When the reaction PCl3 → PCl2* + Cl* on amorphous Al2O3 with 7.2 OH per nm² (1.11 nm² cell, gas at 10 Pa) is calculated with transition-state theory on optB88-vdW//r2SCAN+rVV10 (remark: r2SCAN+rVV10 missed its lab check on sticking probabilities; a lower path may exist; includes a surface proton's move; one patch of a glass that a learned potential made; the slab has a lower form; with estimated vibrations), the log10 of the rate constant of the reaction from the adsorbed state in s⁻¹ (250 °C) is 2.4.
When the reaction hexyne → C6H9* + H* (by C-H scission; hexyne = 3-hexyne) on amorphous WO3 with 4.1 OH per nm² (a model of tungsten's native oxide) (1.46 nm² cell, gas at 10 Pa) is calculated with transition-state theory on rev-vdW-DF2//r2SCAN+rVV10 (remark: this method missed its lab check on sticking probabilities; a lower path may exist; a spin crossing wasn't calculated; its electronic state is in doubt; one patch of a glass that a learned potential made; with estimated vibrations), the log10 of the rate constant of the reaction from the adsorbed state in s⁻¹ (250 °C) is -4.5.
We ran transition-state theory on optB88-vdW//r2SCAN+rVV10 on the reaction O-H* + HfCl4 → O-HfCl3* + HCl at a full inhibitor layer of butylphosphonic acid (bound by BuPO3H2 + OH* → PC4H10O3* + H2O; 4.5 per nm²) on hydroxylated monoclinic ZrO2(-111) facet bearing 4.5 bridging OH groups per square nanometer (supercell area 1.33 nm², p_gas = 10 Pa) (remark: not checked against measurements; from a constrained structure, not a true saddle; the reference layer relaxed to a lower form; with estimated vibrations) and found that its log10 of the rate constant of the reaction from the adsorbed state in s⁻¹ (250 °C) is -33.8.
We ran transition-state theory on HSE06-D3(BJ)//r2SCAN+rVV10 on the reaction SiMe3(NMe2) → SiMe3* + NMe2* (with further changes of bonds; SiMe3(NMe2) = (dimethylamino)trimethylsilane) on Cu2O(100) model of the Cu native oxide, with 5.6 bridging OH sites per nm² (supercell area 1.43 nm², p_gas = 10 Pa) (remark: r2SCAN+rVV10 missed its lab check on sticking probabilities; with estimated vibrations) and found that its log10 of the rate constant of the reaction from the adsorbed state in s⁻¹ (250 °C) is -3.9.
When the reaction N-H* + Hf(MeCp)2Me2 → N-Hf(MeCp)2Me* + CH4 (Hf(MeCp)2Me2 = dimethylbis(methylcyclopentadienyl)hafnium) at a full inhibitor layer of acetic acid (bound by AcOH + NH2* → C2H3O2* + NH3; 4.3 per nm²) on amorphous Si3N4 with 4.3 NH2 and 4.3 NH per 100 Å² of surface (supercell area 1.16 nm², p_gas = 10 Pa) is calculated with transition-state theory on optB88-vdW//r2SCAN+rVV10 (remark: not checked against measurements; its edge-sharing tetrahedra may be unusually reactive; one patch of a glass that a learned potential made; the slab has a lower form; with estimated vibrations), the log10 of the rate constant of the reaction from the adsorbed state in s⁻¹ (250 °C) is -14.4.
When the reaction Hf(NMe2)4 → HfC8H24N4(H)* (in which the surface's O-H bond parts, with what it took from the surface in brackets; Hf(NMe2)4 = tetrakis(dimethylamido)hafnium) at a full inhibitor layer of pyrrole (bound by pyrrole + OH* → C4H4N* + H2O; 3.3 per nm²), less one molecule per cell, on amorphous HfO2 surface bearing 6.7 OH groups per nm² (supercell area 1.19 nm², p_gas = 10 Pa) is calculated with transition-state theory on ωB97M-V//r2SCAN+rVV10 (remark: not checked against measurements; from a constrained structure, not a true saddle; one patch of a glass that a learned potential made; with estimated vibrations), the log10 of the rate constant of the reaction from the adsorbed state in s⁻¹ (250 °C) is 11.1.
When the reaction Si-H* + SnCl4 → Si-SnCl3* + HCl on H/Si(110) (1 H on each first-layer Si) (supercell area 1.25 nm², p_gas = 10 Pa) is calculated with transition-state theory on HSE06-D3(BJ)//r2SCAN+rVV10 (remark: r2SCAN+rVV10 missed its lab check on sticking probabilities; with estimated vibrations), the log10 of the rate constant of the reaction from the adsorbed state in s⁻¹ (250 °C) is -5.1.
We ran transition-state theory on optB88-vdW//r2SCAN+rVV10 on the reaction MoCl5 → MoCl4* + Cl* at a full inhibitor layer of benzaldehyde (bound by benzaldehyde → C7H5O* + ½ H2; 2.0 per nm²) on bare W(110) (1.48 nm² cell, gas at 10 Pa) (remark: not checked against measurements; an unconfirmed saddle; other bonds change too; the inhibitors move aside, over an unknown barrier; with estimated vibrations) and found that its log10 of the rate constant of the reaction from the adsorbed state in s⁻¹ (400 °C) is 2.0.
When the reaction SiMe(NMe2)3 → SiMe(NMe2)2* + NMe2* (SiMe(NMe2)3 = tris(dimethylamino)(methyl)silane) on bare Cu(111) (0.88 nm² cell, gas at 10 Pa) is calculated with transition-state theory on optB88-vdW//r2SCAN+rVV10 (remark: r2SCAN+rVV10 missed its lab check on sticking probabilities; crowded by its periodic images; with estimated vibrations), the log10 of the rate constant of the reaction from the adsorbed state in s⁻¹ (250 °C) is 0.1.
When the reaction MoOCl3* + H2 → MoHCl3(OH)* on amorphous SiO2 with 4.1 OH per nm², carrying the product of O-H* + MoOCl4 → O-MoOCl3* + HCl (1.45 nm² cell, gas at 10 Pa) is calculated with transition-state theory on optB88-vdW//r2SCAN+rVV10 (remark: not checked against measurements; one patch of a glass that a learned potential made; the slab has a lower form; with estimated vibrations), the log10 of the rate constant of the reaction from the adsorbed state in s⁻¹ (250 °C) is -11.9.
When the reaction CoCp2 → Co(C5H5)* + C5H5* (CoCp2 = bis(cyclopentadienyl)cobalt) on clean Ru(0001) (supercell area 1.01 nm², p_gas = 10 Pa) is calculated with transition-state theory on rev-vdW-DF2//r2SCAN+rVV10 (remark: this method missed its lab check on sticking probabilities; a higher saddle may lie on the way; an unconfirmed saddle; with estimated vibrations), the log10 of the rate constant of the reaction from the adsorbed state in s⁻¹ (250 °C) is 5.8.
When the reaction O-[C3H9Si]* + Hf(NMe2)4 → O-Hf(NMe2)3* + [C3H9Si]NMe2 (Hf(NMe2)4 = tetrakis(dimethylamido)hafnium) at a full inhibitor layer of (dimethylamino)trimethylsilane (bound by SiMe3(NMe2) + H* → SiC3H9* + C2H7N; 3.4 per nm²), less one molecule per cell, on amorphous TiO2 with 4.1 OH per nm² (1.46 nm² cell, gas at 10 Pa) is calculated with transition-state theory on optB88-vdW//r2SCAN+rVV10 (remark: not checked against measurements; an unconfirmed saddle; one patch of a glass that a learned potential made; with estimated vibrations), the log10 of the rate constant of the reaction from the adsorbed state in s⁻¹ (250 °C) is -10.2.